Simulation summary

Crystal & Space group & Functional & Result \\
\hline
C10H12INO6S & P1 & r2SCAN + spin-orbit coupling & valence-band spin-splitting energy 0.00 meV; CB spin splitting 12 meV \\
Ba₆Rh₂AsI₃ & C2/m, #12 & r2SCAN + spin-orbit coupling & valence-band spin-splitting energy 0.00 meV; linear-in-k valence-band spin-splitting parameter 0.00 eV Å; CB spin splitting 0.00 meV; spin-splitting parameter α of the conduction band 0.00 eV Å \\
Sr₃HfGe₂O₉ & P-3m1, #164 & r2SCAN + spin-orbit coupling & valence-band spin-splitting energy 0.00 meV; linear-in-k valence-band spin-splitting parameter 0.00 eV Å; CB spin splitting 0.00 meV; spin-splitting parameter α of the conduction band 0.00 eV Å \\
SrCaZnSbP & Cmc2₁, #36 & r2SCAN + spin-orbit coupling & valence-band spin-splitting energy 15 meV; linear-in-k valence-band spin-splitting parameter 0.75 eV Å; CB spin splitting 4 meV \\
NaSbCl2F4 & P42/m & r2SCAN + spin-orbit coupling & valence-band spin-splitting energy 0.00 meV; linear-in-k valence-band spin-splitting parameter 0.00 eV Å; CB spin splitting 0.00 meV; spin-splitting parameter α of the conduction band 0.00 eV Å \\
LaTa(PO4)2(SO4) & Cc & r2SCAN + spin-orbit coupling & valence-band spin-splitting energy 0.00 meV; CB spin splitting 3 meV \\
C₁₁H₈N₂S & P2₁, #4 & r2SCAN + spin-orbit coupling & valence-band spin-splitting energy 0.00 meV; CB spin splitting 0.00 meV \\
LiSnAsF6 & P3 & r2SCAN + spin-orbit coupling & valence-band spin-splitting energy 1 meV; CB spin splitting 18 meV \\